Calculated properties

Within transition-state theory on optB88-vdW//r²SCAN+rVV10 (no better than guessing on published processes), the initial uptake of HfI4 after the inhibitor acetic acid (100 Pa; a layer with a one-molecule gap in each cell wherever it stays) on pristine Cu(111) compared to a-SiO₂ with a surface OH density of 4.1 per nm² (precursor at 10 Pa) (remark: r2SCAN+rVV10 missed its lab check on sticking probabilities; first steps on ideal surfaces, not a film's selectivity; one patch of a glass that a learned potential made; the reference surface relaxed to a lower form; the slab has a lower form; this approach missed its lab check on selectivity; uptake on Cu(111) is rough; uptake on SiO2 may be too high) is found to have a log10 of the uptake rate on Cu(111) over that on SiO2 (150 °C) of -5.4.